Calculated properties

Formula  Case  Method  Remark  Result
the reaction Ru(Me-amd)2(CO)2* → Ru(Me-amd)(CO)2* + Me-amd* on Ru(0001) precovered with 15.7 Zn per nm²  1.59 nm² cell, Me-amd: N,N'-dimethylacetamidinate  RPBE//rev-vdW-DF2  DFT didn't follow the whole path  transition-state energy referenced to the vapor-phase reactant 1.84 eV
the reaction MoO2I2* → MoOI2* + O* on Mo(321) precovered with 7.2 CH3 per nm²  1.11 nm² cell  optB88-vdW//rev-vdW-DF2  the same calculation in rev-vdW-DF2 missed its lab check on clean surfaces' barriers; the saddle has no imaginary mode on a rigid slab; the layer rearranges into a higher form than its reference, and a lower one may exist; the search may have missed a lower arrangement of the layer  transition-state energy referenced to the vapor-phase reactant -3.23 eV; transition-state destabilization relative to the clean surface, both energies referenced to the gas (positive = less stable) 3.52 eV
IrF6* → IrF5* + F* on Ir(211) precovered with 3.7 Si/nm²  A = 1.09 nm²  rev-vdW-DF2  this method missed its lab check on clean surfaces' barriers; further bonds break past the saddle  transition-state energy referenced to the vapor-phase reactant -4.00 eV
the reaction CH3CH2OH* → CH3CH2O* + H* on Rh(111) precovered with 1.9 (EtCp) per nm²  1.57 nm² cell  RPBE//rev-vdW-DF2  any barrier to entering the layer is left out  transition-state energy referenced to the vapor-phase reactant 1.06 eV